DFT results

compound & space group & system & functional & remark & result \\
\hline
a-InGaZnO4 surface, OH coverage 6.9 nm⁻² & - & reaction O-GaEt2* + H2O → O-GaEt(OH)* + C2H6 (co-reactant's ligand exchange; following O-H* + GaEt3 → O-GaEt2* + C2H6; the grafted Ga is bonded to two O of the surface), 1.16 nm² cell & transition-state theory on ωB97M-V//r2SCAN+rVV10 & r2SCAN+rVV10 missed its lab check on barriers; a lower path may exist; one patch of a glass that a learned potential made & log10 r (r in s⁻¹ per free site), from the gas phase at 1 Torr and 100 °C -6.5; log10 r (r in s⁻¹ per free site), from the gas phase at 1 Torr and 200 °C -4.8; log10 r (r in s⁻¹ per free site), from the gas phase at 1 Torr and 300 °C -3.7; log10 r (r in s⁻¹ per free site), from the gas phase at 1 Torr and 400 °C -2.9 \\
the reaction Mo(CO)4* → Mo(CO)3* + CO* on Mo/N-terminated β-Mo2N(001) & - & - & r2SCAN+rVV10//rev-vdW-DF2 & the same calculation in rev-vdW-DF2 missed its lab check; a bond is so stretched that an adsorbate may be little more than its pieces; a ligand is bound by another atom than usual; the saddle has no imaginary mode on a rigid slab & activation energy from the adsorbed reactant 0.48 eV \\
neutral S atom interacting with a neutral Sr atom in vacuum & - & lowest electronic state found, relative to the separate atoms & scalar-relativistic CCSD(T) & not checked against measurements & pair potential V(r) at r = 1.1 Å 83.06 eV; pair potential V(r) at r = 1.2 Å 54.67 eV; pair potential V(r) at r = 1.3 Å 36.40 eV; pair potential V(r) at r = 1.4 Å 24.77 eV; pair potential V(r) at r = 1.5 Å 16.83 eV; pair potential V(r) at r = 1.6 Å 11.18 eV \\
gas-phase dissociation InMe(nBu) → In(nBu) + CH3 & - & - & r2SCAN-D4//ωB97X-D3(BJ) & not checked against measurements & bond dissociation energy at 0 K 1.14 eV \\
clean Ru(0001) vs. SiOCH modelled as methylated a-SiO2 with 2.8 Si-CH3/nm² and 1.4 OH/nm² & - & initial uptake of dicarbonyl(cyclopentadienyl)(ethyl)ruthenium after the inhibitor acetylacetone (enol) (100 Pa; a layer with a one-molecule gap in each cell wherever it stays), precursor at 10 Pa & transition-state theory on r2SCAN+rVV10 (no better than guessing on published processes) & this method missed its lab check on sticking probabilities; first steps on ideal surfaces, not a film's selectivity; one patch of a glass that a learned potential made; the slab may have a lower form; this approach missed its lab check on selectivity; uptake on Ru(0001) may be too high & log10(R_Ru(0001)/R_SiOCH) for uptake at 150 °C 15.0; log10(R_Ru(0001)/R_SiOCH) for uptake at 250 °C 12.3; log10(R_Ru(0001)/R_SiOCH) for uptake at 350 °C 10.4 \\
gas-phase ion-pair formation e⁻ + Ir(hfac)(CO)2 → Ir(hfac)(CO)⁻ + CO⁺ + e⁻ & - & hfac: hexafluoroacetylacetonato & r2SCAN-D4//ωB97X-D3(BJ) & not checked against measurements & minimum energy thermochemically required for the reaction at 0 K 14.50 eV \\
SrPdGa3 & Cmcm & r2SCAN structure, axes c < a < b & r2SCAN + spin-orbit coupling + Boltzmann transport with a constant relaxation time & the same calculation in r2SCAN missed its lab check on Hall coefficients for a constant mean free path; a component's sign depends on the scattering that is assumed & weak-field ordinary Hall coefficient at 295 K with the magnetic field along the a axis 2.01 ×10⁻¹⁰ m³/C; ordinary Hall coefficient R_0 at 295 K in a weak field parallel to b (negative for electron-like carriers) -0.710 ×10⁻¹⁰ m³/C; low-field ordinary Hall coefficient R_H at 295 K for B ∥ c -1.26 ×10⁻¹⁰ m³/C; orientationally averaged weak-field ordinary Hall coefficient at 295 K 0.014 ×10⁻¹⁰ m³/C \\
wurtzite AlN with Mg on 8.33% of the cation sites and Ge on 8.33% of the cation sites & - & stress-free, one quasi-random Al40Mg4Ge4N48 cell, single domain & HSE06 & not checked against measurements & piezoelectric coefficient e33 1.47 C m⁻²; piezoelectric coefficient e31 -0.58 C m⁻²; piezoelectric coefficient e15 -0.33 C m⁻²; piezoelectric stress constant e31,f of a clamped thin film -1.02 C m⁻² \\
clean Mo(110) & - & reaction HfCp(NMe2)3 → Hf(C5H5)(NMe2)2* + NMe2* (HfCp(NMe2)3 = (cyclopentadienyl)tris(dimethylamido)hafnium), 1.12 nm² cell & optB88-vdW//r2SCAN+rVV10 & not checked against measurements & energy of the adsorbed products relative to the separated reactants, with surface annealing -3.28 eV \\
Si-N bond breaking by H3PO4(aq) in a cluster model of polysilazane or H-rich silicon nitride (SiH(NH2)2-NHSiH3) & - & 3 further explicit waters, etchant at 1 mol/L, associative path & LC-ωPBE-D3(BJ)/SMD//B3LYP-D4 & this method missed its lab check & relative free energy ΔG of the adduct INT3 at 25 °C with the separated reactants as reference -52.8 kJ/mol; ΔG(INT4) vs. separated reactants (adduct, 25 °C) -90.6 kJ/mol; G_rel of the 5th TS (Si-N bond scission, T = 25 °C, referenced to separated reactants) -67.0 kJ/mol; relative free energy of the product complex (PC) at 25 °C, with the sum of the isolated reactants set to zero -102.5 kJ/mol \\
3C-silicon carbide & - & point defect I_C, charge +3, no free-carrier scattering & PBEsol (partly with r2SCAN force constants) + T-matrix and Boltzmann transport & the same calculation in r2SCAN missed its lab check on dopants that give free carriers; the defect's scattering is probably a little low; may not be converged in the phonon mesh; rough, as it's largely extrapolated to long waves; from a small supercell, whose images affect the defect strongly & lattice part of the thermal conductivity at 300 K with 1 × 10²¹ defects per cm³ 48.0 W/(m K) \\
neutral Ge atom interacting with a neutral Pb atom in vacuum & - & lowest electronic state found, relative to the separate atoms & scalar-relativistic r2SCAN & not checked against measurements & pair potential V(r) at r = 0.35 Å 9061.8 eV; pair potential V(r) at r = 0.4 Å 6253.1 eV; pair potential V(r) at r = 0.45 Å 4425.1 eV; pair potential V(r) at r = 0.5 Å 3159.3 eV; pair potential V(r) at r = 0.6 Å 1675.7 eV; pair potential V(r) at r = 0.7 Å 959.4 eV \\
diamond cubic Si & Fd-3m & interstitial Ta, charge +2, spin 3/2, about Td symmetry, nucleus: Si with 4 Si at 2.35 to 2.36 Å, 9.73 Å from the atom with the most spin, mean of 12 alike & PBEsol on HSE06 geometries & sensitive to the k-mesh & net unpaired spin inside the atomic Voronoi polyhedron 0.007 electrons \\
gas-phase reaction InMe2Et → InHMe2 + C2H4 & - & - & PBE0-D3(BJ) & not checked against measurements & single-step enthalpy barrier at 298 K 146.9 kJ/mol; S_TS − S_reactants at 298 K and 1 bar, single step -35 J/(mol K) \\
gaseous HfS2 & - & name: hafnium disulfide & binary-encounter-Bethe (BEB) theory on Hartree-Fock orbitals with an ωB97M-V threshold & not checked against measurements; Hartree-Fock's electronic state may differ from DFT's & total EI cross section (70 eV) 13.6 Å²; total EI cross section (100 eV) 12.5 Å²; total EI cross section (200 eV) 9.13 Å²; total EI cross section (500 eV) 5.06 Å²; total EI cross section (1000 eV) 3.00 Å² \\
N vacancy at the 180° domain wall on (21-30) in wurtzite GaN & - & an IDB* with a kink every 2½ cells, whose step moves those kinks, charge +1, one defect per 87 Å² of wall & HSE06 on r2SCAN+rVV10 geometries & not checked against measurements & intrinsic domain-wall motion barrier (no defect) for the same wall area 1.137 eV \\
a shorted capacitor of polar (Pca21) Hf0.5Zr0.5O2 (001) between Ta(001) electrodes & - & 8 cation planes thick, ordered alloy, bcc Ta strained to fit the film, abrupt single-domain model, polarization counted from cubic fluorite & LDA on r2SCAN+rVV10 geometries & the same calculation in r2SCAN+rVV10 missed its lab check; includes any change in the interface's bonding & Φ_n(P away from electrode) − Φ_n(P toward electrode) 0.30 eV \\
α-cristobalite SiO2(101) at a coverage of 4.9 NH2 nm⁻² & - & band of the C-H stretch of CH3 bonded to N (the lower in wavenumber of 2 such; one mode per cell) at the reacting site after the step N-H* + Hf(NEtMe)4 → N-Hf(NEtMe)3* + HNEtMe, 1.6 nm² cell & PBEsol & not checked against measurements; one of several forms of this termination; the product may have lower forms; rough, from few k-points & per-cell infrared absorption intensity summed over x and y in the surface plane 18 km/mol \\
gas-phase ligand exchange between WO2Cl2 and AlI3 to form WO2ClI and AlClI2 & - & - & ωB97M-V//ωB97X-D3(BJ) & not checked against measurements & reaction enthalpy ΔH_r (298 K) -5.0 kJ/mol; ΔG_rxn (100 °C, 1 bar) -11.4 kJ/mol; ΔG_rxn (200 °C, 1 bar) -13.3 kJ/mol; ΔG_rxn (300 °C, 1 bar) -15.1 kJ/mol; ΔG_rxn (400 °C, 1 bar) -17.0 kJ/mol \\
Nb (niobium) & Im-3m & point defect Bi_Nb & r²SCAN & - & defect relaxation volume (216-site supercell) 6.3 Å^3; shortest defect–Nb distance 2.98 angstrom; net atomic charge of the Bi defect atom from Bader analysis -0.93 e \\
HfF4(100) with one added HfF4 unit & - & reaction Hf* + 4 F* + CH4(g) → HfF3(CH3)(g) + HF(g) at the added Hf atom (originally bonded to 6 F), 1.52 nm² cell & r2SCAN+rVV10 & this method missed its lab check on which materials etch & overall reaction energy per atom removed 4.40 eV \\
Mn_Al substitution at the CSL Σ3 (112)[1-10] symmetric tilt boundary in Al3Sc with the L1_2 structure & - & one solute atom per 1.64 nm² & PBEsol & not checked against measurements; the cut leaves faces that lie above the crystal's plain ones & effect of solute on work of separation, per solute atom, Rice-Wang (positive = cohesion-enhancing, negative = embrittling), ground-state solute site on either fracture surface -0.51 eV \\
neutral Na atom interacting with a neutral V atom in vacuum & - & lowest electronic state found, head-on collision, by centre-of-mass energy & scalar-relativistic LDA & not checked against measurements & r_min at 1000 eV 0.4101 angstrom; r_min at 3000 eV 0.2573 angstrom \\
bare m-ZrO2(-111) surface & - & Zr atom (in C6H18N3Zr; bonded to 3 N, and to 3 O of the surface) of reacted Zr(NMe2)4 (split into C6H18N3Zr (on O and Zr) and C2H6N (on Zr)), coverage 0.75 per nm² & r2SCAN ΔSCF on r2SCAN+rVV10 geometries & its lab check passed, but had no case like this; other products may be lower; less sure for a transition metal in a compound & ΔE_B(Zr 3d5/2) relative to the substrate line -0.57 eV; initial-state Zr 3d5/2 chemical shift referenced to the substrate signal -0.49 eV; final-state contribution to the Zr 3d5/2 core-level shift relative to the substrate peak -0.08 eV \\